1. an isolated pair of neutral Na and Mn atoms, lowest electronic state found: scalar-relativistic r2SCAN highest occupied orbital energy (2.8 Å apart) -3.01 eV
2. two-atom system of uncharged P and Ar in free space, lowest-energy electronic state found: scalar-relativistic r2SCAN highest occupied orbital energy (1 Å apart) -2.80 eV, highest occupied orbital energy (1.1 Å apart) -2.95 eV, highest occupied orbital energy (1.2 Å apart) -3.15 eV, highest occupied orbital energy (1.3 Å apart) -3.34 eV, highest occupied orbital energy (1.4 Å apart) -3.52 eV, highest occupied orbital energy (1.5 Å apart) -3.68 eV